Simulation summary

* Cd2SSe2Sn2Te (Pmm2), 2/2 SL: DFT (LDA) maximum zone-centre vibrational frequency of the computational cell 177.4 cm-1
* Pd2GeSi (Pmc21): DFT-PBEsol DOS within ~0.4 eV of E_F 0.269 states/eV per atom